DFT results

* Sr2Nb3O8 [C2/m, No. 12]: MACE-MPA-0 (machine-learned potential) lowest optical phonon at the zone centre (negative if imaginary) 61.72 cm⁻¹
* CaSeF6 [C2/m]: HSE06 computed smallest direct gap 6.007 eV, median energy of the optical transitions 10.14 eV
* LiMgAsO4 [I-4, No. 82]: GGA-PBEsol (remark: without LO-TO splitting) top optical phonon 804 cm-1
* PtNi2Ga [I-4m2, No. 119], external pressure of 7.5 GPa: r²SCAN density of states within about 0.2 eV of the Fermi level 1.195 states/eV per atom, mean Fermi velocity 2.301 10⁵ m/s
* RuCu5Al [R3m]: GGA-PBEsol volume 12.2 Å³/atom
* SnGa4S7 [Pc, No. 7]: GGA-PBEsol hole mass (harmonic mean over directions) 1.293 m_e
* Cs3SF [Pm-3m, No. 221], with the lattice vectors of Rb3SF: r²SCAN computed band gap 2.98 eV
* YSc2As3 [I4/mmm, No. 139]: HSE06 density of states within about 0.2 eV of the Fermi level 0.064 states/eV per atom
* Mg2Co5O7 [Imm2]: GGA-PBEsol volume 11.1 Å³/atom
* LaIrSbO6 [P312, No. 149], (0001) biaxial strain, ε = -1.5%: MACE-MPA-0 (machine-learned potential) energy relative to the unstrained cell 3.786 meV/atom, mean in-plane stress, positive in tension -2.869 GPa
* Au4Ag2In3 [C2/m]: r²SCAN volume 19.7 Å³/atom
* Y3Ni2Zn3 [P-62m]: GGA-PBEsol density of states within about 0.2 eV of the Fermi level 0.632 states/eV per atom